r2SCAN+rVV10 predicts that bare 2×2-reconstructed Si(111) containing adatoms and rest atoms, following fluorine adsorption to 7.8 × 10¹⁴ cm⁻² (1.53 nm² surface cell) (remark: a rebuilt layer, which a real surface needn't reach; from a provisional projection) has a mean F-Si ICOHP (added F bonded to 1 Si) of -8.22 eV and a mean F-Si bond order ICOBI (added F bonded to 1 Si) of 0.67.
r2SCAN+rVV10 gives β-Si3N4(10-10) with 4.5 NH2 and 4.5 NH per nm², after adsorbing 6.0 HF per nm² (1.32 nm² cell) (remark: from a provisional projection) a mean F-Si ICOHP (added F bonded to 1 Si) of -8.36 eV and a mean F-Si bond order ICOBI (added F bonded to 1 Si) of 0.61.